Simulation summary

At the DFT-r2SCAN level, the (1 0 0) face of Nb5W4 (I4/mmm, #139) (slab thickness = 9.7 Å) shows a mean distance to the nearest neighbour of 2.694 Å, a distance between the film's outermost nuclei of 8.340 Å and a shortest distance between two atoms of 2.562 Å. According to DFT-HSE06, Pd3Au7 (C2/m) has a density of states within about 0.4 eV of the Fermi level of 0.234 states/eV per atom. According to rVV10, a nanosheet of Mo2VSe6 (Cm, #8) (1L nanosheet) has a mean distance to the nearest neighbour of 2.539 Å, a height between the outermost atoms of 3.438 Å, a lattice constant a of 3.351 Å and a lattice constant b of 17.46 Å. According to DFT (LDA), a gold-on-niobium substitution (Au(Nb)) (12-fold site) in Nb5Se4 (I4/m, #87) (site fraction 1/15) (remark: doubtful: it includes the strain energy of another functional's geometry) has a substitution energy of 0.79 eV. According to r2SCAN+D3(BJ), a phosphorus-on-selenium substitution (P(Se)) (site 2 of 6) in HfZr3Se6Te2 (P3m1, #156) (site fraction 1/18) has a lattice constant a of 3.809 Å, a lattice constant c of 25.38 Å, a mean distance from the doped site to its 3 nearest neighbours of 2.509 Å and a change in volume per atom of -0.753 %. At the MS1 level, a gold-on-silicon substitution (Au(Si)) (site 2 of 5) in 15R-silicon carbide (R3m, #160) (site fraction 1/20) shows a net spin moment of the cell of 0.997 μB and a largest spin moment on one atom of 0.184 μB. According to DFT (LDA), Y6As2SbBi3 (P-1, #2) has a density of states within about 0.4 eV of the Fermi level of 0.188 states/eV per atom. At the MS1 level, Ni substituting for Cu (site 9 of 10) in AgCu19 (P-1) (1 in 38) (remark: doubtful: it includes the strain energy of another functional's geometry) shows a substitution energy of 0.10 eV. According to DFT-r2SCAN, Y4BSeS2 (Cmmm, #65) has a density of states within about 0.4 eV of the Fermi level of 0.262 states/eV per atom, a shear modulus (Hill average) of 61.84 GPa, a Young's modulus (Hill average) of 150.2 GPa, an energy of mixing from Y4BSe3 and Y4BS3 in the Cmmm structure of -21.30 meV/atom, a Poisson's ratio (Hill average) of 0.214 and a longitudinal speed of sound in a polycrystal of 5.895 km/s. At the DFT-PBEsol level, the (1 0 0) face of Au2Zn3 (Fdd2, #43) (slab thickness = 9.2 Å) shows a density of states within about 0.2 eV of the Fermi level of 0.310 states/eV per atom. At the LDA+U level, the neutral carbon vacancy (V(C)) in RbAmCO5 (P6_3/mmc, #194) (supercell of 48 atoms) (remark: doubtful) shows a density of states within about 0.4 eV of the Fermi level of 0.175 states/eV per atom and a spin polarisation near the Fermi level of 60.40 %. According to DFT-r2SCAN, the (1 1 0) face of Mn2VS4 (C2/m, #12) (slab thickness = 9.2 Å) has a net moment of 1.57 μB per atom.